{"compound": "Si", "system": "carbon-carbon pair (C(i)–C(Si)), Q = 0 e, point symmetry -42m (D2d)", "method": "RPBE at r2SCAN's lattice", "remark": "the ground state's spin is unsure", "length of the defect's C-C bond from a single-k-point calculation in a supercell of 64 sites [Å]": 1.429}
{"compound": "self-trapped holes (a peroxide at charge +2) in amorphous Ga2O3", "system": "on atoms within a few Å of an O site at the top of the valence band, originally bonded to Ga at 1.76 Å, Ga at 1.83 Å, Fermi level at the conduction band minimum, against the perfect film", "method": "DFT-r2SCAN", "remark": "a learned potential made the glass; not checked against measurements, and a related check on crystals missed; one site in one model", "charged-state formation energy (q = +2) [eV]": 3.97}
{"compound": "a free-standing (110) film of 8 cation layers cut from polar orthorhombic (Pca21) HfO2", "system": "polar axis c, with 1 HF taken up on each face per 36 Å² cell", "method": "r2SCAN+rVV10", "remark": "not checked against measurements", "average cation–F bond length for surface F coordinated to 1 cation [Å]": 1.95, "average Bader charge q(F) at surface sites with 1 nearest-neighbour cation [e]": -0.73, "average bond length of 3-fold coordinated surface O [Å]": 2.09, "average q_Bader of surface O bound to 3 cations [e]": -1.30, "average M–OH bond length for surface OH coordinated to 2 cations [Å]": 2.18, "average Bader charge per surface OH group with 2 cation neighbors [e]": -0.68}
{"compound": "Cu_Ti in a-TiB2", "system": "average over sites", "method": "DFT-r2SCAN", "remark": "a learned potential made the glass", "Bader charge on the Cu atom [e]": 0.18, "QTAIM atomic volume of Cu [Å3]": 11.6, "Cu magnetic moment [μB]": 0.0, "nearest-neighbor distance of Cu [Å]": 2.15}